{"compound": "C₄HfNb₂Ta", "space_group": "I4̄m2, No. 119", "method": "PBEsol", "bulk modulus B0 [GPa]": 309}
{"compound": "AlCu₂Nb", "space_group": "Fm3̄m, No. 225", "method": "PBEsol", "bulk modulus B0 [GPa]": 166}
{"compound": "MgCd2Te3", "space_group": "P3m1", "method": "PET-OMAD-S (machine-learned potential)", "bulk modulus B0 [GPa]": 38}
{"compound": "AgBr₂K", "space_group": "P4/mmm, No. 123", "method": "PBEsol", "bulk modulus B0 [GPa]": 28}